DFT results

Q: What does r2SCAN+rVV10 give for a surface O atom (bonded to 5 Mg, and to Si of the adsorbate; 0.1 Å above the adsorbate-free surface's top heavy atom) beside intact adsorbed trisilylamine on bare, unpassivated (100) MgO (adsorbed at an areal density of 0.71/nm²) (remark: at best metastable, as a reacted form is lower)?
A: The shortest bond length O-Mg is 2.21 Å, the longest bond length O-Mg is 2.26 Å and the bond length O-Si (to the adsorbate) is 1.70 Å.